Compound  System  Functional  Remark  Mixing energy relative to isostructural InGaSe$_2$ and InAlSe$_2$ sheets [meV atom⁻¹]
In$_3$Al$_2$GaSe$_6$ (indium aluminum gallium selenide)  nanosheet  PBE+rVV10L  doubtful: it includes the strain energy of another functional's geometry  -9.260